DFT (r2SCAN) gives rhombohedral W₃Nb₂ intermetallic (space group R3̄m) a ρλ perpendicular to the c-axis of 9.529 10⁻¹⁶ Ω m², a product of resistivity and electron mean free path along the c direction of 11.13 10⁻¹⁶ Ω m², an isotropic Poisson ratio (VRH) of 0.327, an aggregate compressional wave velocity VP of 5.150 km/s, a speed of sound (shear waves, polycrystal) of 2.613 km/s and an elastic Debye temperature θD of 341.5 K.
DFT (LDA) gives tetragonal MgCuO₂ (magnesium copper oxide) (space group P4̄m2) (remark: doubtful) a density of states within about 0.2 eV of the Fermi energy of 0.259 states/eV per atom and a spin polarization near EF of 36.14 %.